Calculated properties

Crystal	Symmetry	Functional	Remark	Mixing energy relative to Ac and La in the Fm-3m structure [meV/atom]
LaAc	P4/mmm	LAK	doubtful: it includes the strain energy of another functional's geometry	-3.066